Crystal, Space group, Case, Theory, Remark, Result
"freestanding ZrO2 membrane with (110) faces and 6 cation layers, derived from the tetragonal P42/nmc polymorph", -, "indexing cell: 3.6 × 3.6 × 5.2 Å, adsorbate: O (as peroxide), coverage per face: 1 O per 26 Å² cell", PBEsol on r2SCAN+rVV10 geometries, not checked against measurements; it may have no barrier to the lower form; only metastable, "surface energy σ (mean of both faces, relative to the crystal and free O2 at 0 K) 1.66 J/m^2; ΔE vs. bulk m-phase (P21/c) and free O2 at 0 K 535.4 meV per cation; energy of the peroxide-bearing film minus that of the bare film and the O2 consumed, per added O -0.272 eV; absolute vacuum-level difference between the two surfaces 0.00 eV"
Mo2N, #141, "Si diffusion by exchange with a vacancy, substituting for Mo, as a complex with a vacant Mo site", PBEsol on r2SCAN geometries, "not checked against measurements; the host's order may not be its lowest; the perfect host can distort, which makes this less sure; may not be converged with the cell's size", "vacancy–solute binding energy, positive for attraction 0.03 eV"
"freestanding HfO2 membrane with (112) faces and 8 cation layers, derived from the tetragonal P42/nmc polymorph", -, "Miller indices refer to a 3.6 × 3.6 × 5.2 Å cell, 3 O per 36 Å² cell on each surface replaced by 2 F each", r2SCAN+rVV10, "not checked against measurements; the film left that phase as it relaxed, and what it became depends on the search", average bond length of surface F bonded to 1 cation 1.87 Å; average Bader charge of surface F bonded to 1 cation -0.64 e; average surface M–F_2c bond length 2.14 Å; average q_Bader of surface F bound to 2 cations -0.75 e; average surface M–F_3c bond length 2.29 Å; average q_Bader of surface F bound to 3 cations -0.76 e
α-GaN, -, "Sb incorporated on the N sublattice, charge 0, atom: Sb with 4 Ga at 2.37 to 2.38 Å, part of the defect", PBEsol ΔSCF on r2SCAN geometries, "such values missed their lab check, which had only other elements", Sb 3d binding energy minus that of antimony substituting for gallium in charge state +2 -4.38 eV
"Si(OEt)4 adsorbed on Si(111), with one H on each top Si atom", -, associative (non-dissociative) adsorption at 0.87 nm⁻², r2SCAN+rVV10, not checked against measurements, adsorption energy E_ads (negative = exothermic) -0.55 eV
wurtzite-structure Al0.67Sc0.33N with 8.33% of its cation sites occupied by Y, -, "ε = -2% (biaxial), (0001) film, Al28Sc16Y4N48 SQS supercell, collective wurtzite-to-wurtzite inversion via the layered-hexagonal geometry", PBEsol, the same calculation in r2SCAN+rVV10 missed its lab check; real films switch at far lower fields, "Ec (intrinsic, max. path slope, forward) 52.7 MV/cm; backward intrinsic coercive field (maximum-slope estimate from the switching path) 49.0 MV/cm"
gas-phase dissociative attachment (e + GaH3(CO) → CO + GaH3⁻), -, -, CCSD(T)//ωB97X-D3(BJ), not checked against measurements, minimum energy thermochemically required for the reaction at 0 K -0.01 eV
anatase (TiO2), -, "Br incorporated on the O sublattice, growth conditions chosen to minimise the dopant's formation energy, chemical potentials of -1.27 eV (Br) and -3.99 eV (O) referenced to the elements", r2SCAN with HSE06 band edges, not checked against measurements, charge-state +5 formation energy (EF at the VB maximum) -5.88 eV; charge-state +4 formation energy (EF at the VB maximum) -4.56 eV; charge-state +3 formation energy (EF at the VB maximum) -3.66 eV; charge-state +2 formation energy (EF at the VB maximum) -1.83 eV; charge-state +1 formation energy (EF at the VB maximum) -0.74 eV; defect formation energy with EF halfway between the VBM and CBM 1.08 eV
gaseous CdO⁻, -, "doublet, anion of: cadmium monoxide", ωB97X-D3(BJ), -, internuclear separation R(Cd–O) 2.032 Å
amorphous In-Zn oxide (In:Zn = 1:3), -, "O atom (bonded to 4 In; 3.55 Å from the defect) at interstitial H (charge +1; as a hydroxyl; nearest metals Zn at 2.1 Å, Zn at 2.4 Å, In at 2.6 Å, In at 2.7 Å and Zn at 2.7 Å)", LAK on r2SCAN geometries, such values missed their lab check; a learned potential made the glass; includes a lasting rearrangement of the glass, C_Q (e²qQ/h) of ¹⁷O -2.10 MHz
amorphous InGaZnO4 (cooled at 270 K/ps), -, "O atom (neighbours Zn at 1.95 Å (which has 4 O), In at 2.10 Å (5 O), In at 2.20 Å (6 O); H at 2.30 Å; 2.3 Å from the defect) at interstitial H (charge 0; as H on metal; nearest metals Zn at 1.8 Å, Zn at 2.0 Å, In at 2.3 Å, Ga at 2.7 Å and Ga at 3.1 Å)", LAK on r2SCAN geometries, a learned potential made the glass; this form is never the stable one in HSE06, one-third of the trace of the ¹⁷O hyperfine tensor -49.0 MHz; ¹⁷O hyperfine coupling Axx (smallest-magnitude principal value) -14.0 MHz; intermediate-magnitude ¹⁷O A-tensor principal component -14.0 MHz; ¹⁷O hyperfine principal value (largest in magnitude) -118 MHz
Ir, #225, "Fe diffusion by exchange with a vacancy, substituting for Ir, as a complex with a vacant Ir site", optB86b-vdW on r2SCAN geometries, not checked against measurements, "activation energy for migration in three dimensions 2.32 eV; highest saddle-point energy for solute jumps, relative to the most stable solute–vacancy pair 1.44 eV; vacancy–solute binding energy, positive for attraction -0.08 eV"
RuAl(110) (clean surface), -, "Ru atom (in C10H9Ru; bonded to 8 C, and to 2 Al and 2 Ru of the surface) of reacted RuCp2 (split into C10H9Ru (on Al and Ru) and H (on Ru)), adsorbed at a surface density of 1.00 × 10¹⁴ per cm²", PBEsol ΔSCF on r2SCAN+rVV10 geometries, "its lab check passed, but had no case like this; other products may be lower; less sure for a transition metal in a compound", EB(Ru 3d5/2) − EB(substrate Ru 3d5/2) 1.32 eV
AlCl on the Al/Co-terminated (110) surface of CoAl, -, -, detailed balance with unit sticking on rev-vdW-DF2, this method missed its lab check on binding energies, log10 of the desorption rate constant in s⁻¹ at 200 °C -15.3; log10 of the desorption rate constant in s⁻¹ at 300 °C -9.9; log10 of the desorption rate constant in s⁻¹ at 400 °C -6.1
"Al_2 on Ru(0001)-(2×2)-O (0.25 ML, hcp sites)", -, -, r2SCAN+rVV10, "the slab's magnetism may be an artefact; this method missed its lab check; reactions weren't searched for, so a lower one may exist", energy difference E(surface bonds broken) − E(lowest intact form) -2.01 eV
the reaction MoF* → Mo* + F* on Mo(110) precovered with 8.9 C per nm², -, 1.12 nm² cell, optB88-vdW//rev-vdW-DF2, "this method puts whole depositions too far uphill; the surface itself rearranges; the layer rearranges into a higher form than its reference, and a lower one may exist; the layer rearranges into a lower form than its reference; the layer has a lower arrangement that the search missed; may include a further rebuilding of the surface", "reaction energy E_rxn, non-interacting separate adsorbates -0.47 eV"